Simulation summary

| Compound | Symmetry | Case | Functional | Remark | Result |
|---|---|---|---|---|---|
| 4H-SiC | - | Ru interstitial (Ru_i), spin-polarized, total moment 0 μB at charge state 0 and 1 μB at charge state -1 | DFT-HSE06 | one charge is never the lowest (negative U) | acceptor ionization energy (0/-) 2.18 eV; (0/-) defect level below the bottom of the conduction band 0.96 eV |
| α-Al2O3 | R-3c | F on O's site next to Zn on Al's site, in its lowest form at each charge | HSEsol | its two charges lie on unlike sites or axes; not checked against measurements | (0/2-) defect level above the top of the valence band 7.58 eV; pressure coefficient of ε(0/-2) − E_V 18 meV/GPa; ∂(E_CBM − ε(0/-2))/∂P 32 meV/GPa |
| zinc-blende SiGe | F-43m | P on Si's site next to a vacancy of Si, an ordered alloy, net spin 2 μB at charge -1 and 1 μB at charge -2 | DFT-HSE06 | the same atoms are lower as another defect; the spin is unsure | (-/2-) defect level above the top of the valence band 0.82 eV; (-/2-) defect level below the bottom of the conduction band 0.27 eV |
| Cu2O | Pn-3m | C substituting for Cu (CCu) | r2SCAN with HSE06 band edges | spin-orbit coupling matters here, and is left out | (+/-) defect level above the top of the valence band 0.58 eV; (+/-) defect level below the bottom of the conduction band 1.45 eV |
| MgZn7Se8 | F-43m | Pt substituting for Zn (PtZn), ordered alloy, Wyckoff position 4b, coordinated by 4 Se at an average distance of 2.47 Å | DD-RSH-CAM | spin-orbit coupling matters here, and is left out; less sure for a partly filled d or f shell | (+/0) defect level above the top of the valence band 0.89 eV; donor ionization energy (+/0) 2.31 eV; acceptor ionization energy (0/-) 1.97 eV; (0/-) defect level below the bottom of the conduction band 1.23 eV |
| cubic CdS | F-43m | Rh substituting for Cd (RhCd) | r2SCAN with HSE06 band edges | less sure for a partly filled d or f shell | (2+/+) defect level above the top of the valence band 0.30 eV; (2+/+) defect level below the bottom of the conduction band 1.81 eV; (+/0) defect level above the top of the valence band 0.72 eV; donor ionization energy (+/0) 1.39 eV |
| HfZrO4 | Cmmm | Cr substituting for Zr (CrZr) | r2SCAN with HSE06 band edges | less sure for a partly filled d or f shell; the host's gap may be too narrow; this method missed its lab check | (-/2-) defect level above the top of the valence band 4.69 eV; (-/2-) defect level below the bottom of the conduction band 0.61 eV |
| zinc-blende InP | F-43m | interstitial P, net spin 0 μB at charge +3 and 1 μB at charge +2 | DD-r2SCAN | one charge is never the lowest (negative U) | (3+/2+) defect level above the top of the valence band 0.19 eV; (3+/2+) defect level below the bottom of the conduction band 1.29 eV |
| GaAlSb2 | P-4m2 | Mn substituting for Ga (MnGa), chemically ordered alloy | DFT-HSE06 | spin-orbit coupling matters here, and is left out; may be too deep; less sure for a partly filled d or f shell; this method missed its lab check | acceptor ionization energy (0/-) 0.11 eV; (0/-) defect level below the bottom of the conduction band 0.98 eV |
| MgZnSe2 | P-4m2 | Ta substituting for Zn (TaZn), chemically ordered alloy | DD-RSH-CAM | spin-orbit coupling matters here, and is left out; less sure for a partly filled d or f shell; a charge may not be stable | acceptor ionization energy (0/-) 3.67 eV; (0/-) defect level below the bottom of the conduction band 0.08 eV |
| polar orthorhombic HfO2 | Pca2_1 | complex of a H interstitial and Ti substituting for Hf (H_i–Ti_Hf), lowest formation energy configuration for each q | DFT-HSE06 | not checked against measurements | (+/0) defect level above the top of the valence band 3.37 eV; pressure coefficient of ε(+1/0) − E_V 18 meV/GPa; ∂(E_CBM − ε(+1/0))/∂P -9 meV/GPa |
| zinc-blende ZnTe | - | vacancy on the Te sublattice (VTe), spin-polarized, total moment 1 μB at charge state +1 and 0 μB at charge state 0 | DFT-HSE06 | one charge is never the lowest (negative U) | (+/0) defect level above the top of the valence band 0.56 eV; donor ionization energy (+/0) 1.68 eV |